{"compound": "Ge2SnSiO8", "space_group": "P-1", "method": "HSE06@PBE", "calculated band gap Eg [eV]": 3.78}
{"compound": "Zr2Ti3Si4", "space_group": "P21/c", "system": "(010) surface, 10.2 Å film", "method": "DFT-r2SCAN", "density of states within about 0.2 eV of the Fermi energy [states/eV per atom]": 0.711}
{"compound": "Ni2P2O7", "space_group": "C2/m", "system": "(110) surface, 5.0 Å film", "method": "DFT-PBEsol", "remark": "not the ground state", "γ_surf [J/m²]": 0.59}
{"compound": "Y3PSb2(100) surface", "space_group": "I4/mmm", "system": "4.2 Å film", "method": "HLE17", "EA [eV]": 4.18}